{"formula": "MgAg2SiSe4", "sg": "I-4", "xc": "DFT-r2SCAN", "bulk modulus B0 [GPa]": 53}
{"formula": "In4Ag2Li", "sg": "P4/mmm", "xc": "DFT-r2SCAN", "bulk modulus B0 [GPa]": 56}
{"formula": "Zn3Ag2", "sg": "C2/m", "xc": "r2SCAN+rVV10", "bulk modulus B0 [GPa]": 111}
{"formula": "TiThBa2O6", "sg": "P4/mmm", "xc": "DFT-r2SCAN", "bulk modulus B0 [GPa]": 142}
{"formula": "Pt3Pd2Sm", "sg": "P6/mmm", "xc": "DFT-r2SCAN", "bulk modulus B0 [GPa]": 184}
{"formula": "Ni4Fe3H", "sg": "I4/mmm", "xc": "DFT-r2SCAN", "bulk modulus B0 [GPa]": 199}
{"formula": "rock-salt BiSc", "xc": "DFT-r2SCAN", "bulk modulus B0 [GPa]": 64}
{"formula": "SnBa3Br2", "sg": "Immm", "xc": "r2SCAN+rVV10", "bulk modulus B0 [GPa]": 22}